Computed values

[rev-vdW-DF2] monoclinic Sn8SSe7 (Cm) (remark: doubtful): directionally averaged hole effective mass (harmonic mean) = 0.378 m_0
[SCAN] rhombohedral Li2TiMoO6 (R3): directionally averaged hole effective mass (harmonic mean) = 2.055 m_0
[LDA (VWN)] hexagonal WMoS4 (P-6m2): directionally averaged hole effective mass (harmonic mean) = 0.668 m_0
[DFT (r2SCAN)] chalcopyrite LiInS2 (I-42d): directionally averaged hole effective mass (harmonic mean) = 0.620 m_0
[DFT (PBE)] monoclinic magnesium metasilicate (C2/m), +4.5% biaxial strain in the (001) plane (remark: doubtful): directionally averaged hole effective mass (harmonic mean) = 3.193 m_0
[DFT (PBEsol)] trigonal Ba3HfSn2O9 (P-3m1) (remark: doubtful): directionally averaged hole effective mass (harmonic mean) = 1.040 m_0
[PBE+D3(BJ)] trigonal Ga4TeSe3 (P3m1), +0.8% biaxial strain in the (0001) plane (remark: doubtful: the gap is so narrow that the bands may be inverted): directionally averaged hole effective mass (harmonic mean) = 0.112 m_0
[GLLB-SC] Pb2SbBr (P3m1), +1.5% biaxial strain in the (0001) plane, other dimensions held (remark: doubtful): directionally averaged hole effective mass (harmonic mean) = 1.108 m_0
[DFT (PBE)] rhombohedral Sc2LuAlO6 (R3): directionally averaged hole effective mass (harmonic mean) = 1.927 m_0
[DFT (PBEsol)] tetragonal Ca5Cl2Br8 (P4/n) (remark: doubtful): directionally averaged hole effective mass (harmonic mean) = 4.523 m_0
[TPSS] wurtzite MgO (P63mc), on the lattice of ZnO: directionally averaged hole effective mass (harmonic mean) = 1.087 m_0
[PBEsol+D3(BJ)] hexagonal In2GaAlO6 (P-6m2), +1.6% uniaxial strain along [0001] (remark: doubtful): directionally averaged hole effective mass (harmonic mean) = 1.964 m_0